First-principles data

formula & space group & system & theory & remark & result \\
\hline
disordered RuO₂ on Ru(0001) with an OH density of 3.8 nm⁻² (ruthenium native-oxide model) & - & H2 adsorbed, 1.57 nm² cell, gas at 10 Pa & transition-state theory on rev-vdW-DF2//r2SCAN+rVV10 & not checked against measurements; its electronic state is in doubt; one patch of a glass that a learned potential made & log10 of the equilibrium fractional coverage by the intact molecule, ignoring reactions (250 °C) -9.3 \\
reaction AlCl₃(a) → AlCl₂(a) + Cl(a) on Al-terminated γ-TiAl(110) & - & - & RPBE//rev-vdW-DF2 & this method puts whole depositions too far uphill & reaction energy (each species adsorbed separately) 0.14 eV \\
cassiterite (SnO₂) & - & vacant Sn site, charge -4, atom: Sn with 6 O at 1.95 to 2.15 Å, 3.1 Å from the defect & r2SCAN ΔSCF & such values missed their lab check, which had only other elements & core-level Sn 3d binding-energy shift (relative to the perfect crystal) -1.97 eV; initial-state part of the Sn 3d shift (relative to the perfect crystal) -1.97 eV; final-state (screening) part of the Sn 3d shift (relative to the perfect crystal) 0.00 eV \\
alpha-LuAlB₄ & - & r2SCAN structure, axes c < a < b & PBEsol + Boltzmann transport with a constant mean free path & not checked against measurements & transverse orbital magnetoresistance Δρ/ρ (averaged over three axes, with field times mean free path at 100 T nm) 4.1 %; transverse orbital magnetoresistance Δρ/ρ (averaged over three axes, with field times mean free path at 1000 T nm) 68 %; longitudinal orbital magnetoresistance Δρ/ρ (averaged over three axes, with field times mean free path at 100 T nm) 2.1 %; longitudinal orbital magnetoresistance Δρ/ρ (averaged over three axes, with field times mean free path at 1000 T nm) 23 % \\
Mo(110)-(2×1) with 0.5 ML of O in threefold hollow sites & - & N atom (bonded to H and 2 C) of intact adsorbed imidazole, coverage 0.89 per nm² & r2SCAN+rVV10 & at best metastable, as a reacted form is lower & bond length N-H 1.01 Å; shortest bond length N-C 1.34 Å; longest bond length N-C 1.37 Å; height above the adsorbate-free surface's top heavy atom 2.7 Å \\
clean tungsten (110) surface & - & reaction Hf(NMe2)4 → Hf(NMe2)3* + NMe2* (Hf(NMe2)4 = tetrakis(dimethylamido)hafnium) at a full inhibitor layer of butyl(dimethylamino)dimethylsilane (bound by SiMe2(nBu)(NMe2) → SiC8H20N* + ½ H2; 2.0 per nm²), less one molecule per cell,, 1.48 nm² cell & optB88-vdW//r2SCAN+rVV10 & not checked against measurements; from a constrained structure, not a true saddle; the top may be a constrained point on the way into the layer & transition-state energy (relative to the separated reactants) -0.46 eV; shift of the transition-state energy by the inhibitor (inhibited less uninhibited surface, each at its best site) 2.50 eV \\
bare, unpassivated (100) TiN & - & Cl atom (bonded to Ti of the surface) of reacted SiHCl3 (split into Cl2HSi (on Ti) and Cl (on Ti)), coverage 0.86 per nm² & r2SCAN ΔSCF on r2SCAN+rVV10 geometries & its lab check passed, but had no case like this; other products may be lower & core-level Cl 2p3/2 binding energy (from the Fermi level, calibrated to one measured line) 198.04 eV \\
free pair of neutral nitrogen and neon atoms & - & lowest electronic state found, relative to the separate atoms & scalar-relativistic Hartree-Fock & not checked against measurements & interaction energy (0.07 Å apart) 9173.7 eV; interaction energy (0.1 Å apart) 5470.5 eV; interaction energy (0.125 Å apart) 3838.9 eV; interaction energy (0.15 Å apart) 2819.6 eV; interaction energy (0.2 Å apart) 1685.5 eV; interaction energy (0.25 Å apart) 1115.1 eV \\
dissociative electron attachment to gas-phase HF producing F⁻ and H & - & - & ωB97M-V//ωB97X-D3(BJ) & not checked against measurements & thermochemical threshold energy at 0 K 2.41 eV \\
cubic Rh & Fm3̄m, No. 225 & randomly located nitrogen interstitial defects (N_i), 5.8 per 100 lattice sites & PBEsol & - & root-mean-square displacement of the atoms from their lattice sites 0.07 Å; largest principal strain against the perfect crystal at equal volume (in any cell, uncertain by up to 2 points) 0.1 %; mean number of Rh neighbors of an interstitial 6 \\
an isolated pair of neutral La and Au atoms & - & lowest electronic state found, head-on collision, by centre-of-mass energy & scalar-relativistic r2SCAN & not checked against measurements & distance of closest approach (at 300 eV) 1.028 Å; distance of closest approach (at 1000 eV) 0.778 Å; distance of closest approach (at 3000 eV) 0.575 Å \\
Hf₀.₅Zr₀.₅O₂ (polar orthorhombic, No. 29) doped with Ga and Ta on 3.12% and 3.12% of the cation sites respectively & - & stress-free, one quasi-random Hf15Zr15GaTaO64 cell, single domain, axis 1 the long one and 3 along the polarization as counted from fluorite & r2SCAN+rVV10 & not checked against measurements & elastic constant C11 367 GPa; elastic constant C22 394 GPa; elastic constant C33 389 GPa; elastic constant C23 128 GPa; elastic constant C13 106 GPa; elastic constant C12 139 GPa \\